At the MS2 level, AlC$_4$SiTi$_6$ in P$\bar{6}$m2 shows a density of states within about 0.4 eV of the Fermi energy of 0.287 states/eV per atom.

According to LDA, N$_6$Nb$_4$VZr in P3m1 has a density of states within about 0.4 eV of the Fermi energy of 0.540 states/eV per atom.

At the PBE level, Zr6CN5 in C2/m (+1% biaxial strain in the (010) plane) shows a density of states within about 0.4 eV of the Fermi energy of 0.304 states/eV per atom, an energy difference ΔE with respect to the unstrained lattice of 4.246 meV per atom and a mean biaxial stress (tension positive) of 5.492 GPa.

According to PBE, Al$_2$C$_2$TiW$_3$ in P$\bar{6}$m2 has a density of states within about 0.4 eV of the Fermi energy of 0.530 states/eV per atom.

According to PBE, GeMoSi$_7$W$_3$ in I4mm (biaxial ε$_∥$ = -3%, (110) plane) has a density of states within about 0.4 eV of the Fermi energy of 0.133 states/eV per atom, an energy difference ΔE with respect to the unstrained lattice of 41.85 meV per atom and a mean biaxial stress (tension positive) of -16.53 GPa.

At the r²SCAN+rVV10 level, ordered VS$_{1.5}$Se$_{0.5}$ in P$\bar{6}$m2 shows a density of states within about 0.4 eV of the Fermi energy of 0.286 states/eV per atom, a spin polarization P close to the Fermi level of -23.94 % and a largest on-site spin moment of 1.008 μB.

According to LDA, Ba$_2$O$_8$Pt$_3$Zr$_2$ in I4/mmm (at the lattice parameters of Ba$_2$Zr$_2$Ni$_3$O$_8$) has a density of states within about 0.4 eV of the Fermi energy of 0.426 states/eV per atom.

At the PBE level, FePd in R$\bar{3}$m (magnetic moments reversed on every other (11$\bar{2}$0) plane) shows a density of states within about 0.4 eV of the Fermi energy of 1.315 states/eV per atom and a largest on-site spin moment of 2.825 μB. Experimentally, FePd (P4/mmm) has an ordered moment of 2.9 μB (for Fe, neutron diffraction).

At the PBE level, HfN$_3$Ti$_2$ in C2/m (biaxial ε$_∥$ = -3%, (001) plane) shows a density of states within about 0.4 eV of the Fermi energy of 0.375 states/eV per atom, an energy difference ΔE with respect to the unstrained lattice of 32.62 meV per atom and a mean biaxial stress (tension positive) of -17.58 GPa.

According to revTPSS, PtGa4 in Fmmm has a density of states within about 0.4 eV of the Fermi energy of 0.357 states/eV per atom.

According to optB88-vdW, Ni3B in Pnma (at 3 GPa) has a density of states within about 0.4 eV of the Fermi energy of 0.901 states/eV per atom.

At the PBE level, N$_6$Nb$_3$TaV$_2$ in P3m1 (biaxial ε$_∥$ = +0.75%, (0001) plane) shows a density of states within about 0.4 eV of the Fermi energy of 0.190 states/eV per atom, an energy difference ΔE with respect to the unstrained lattice of 2.448 meV per atom and a mean biaxial stress (tension positive) of 5.255 GPa.